DFT results

According to DFT (PBE), TaInSrBaO6 (F-43m) (cell parameters taken from BaSrDyTaO6) has a calculated direct gap Eg,dir of 3.393 eV.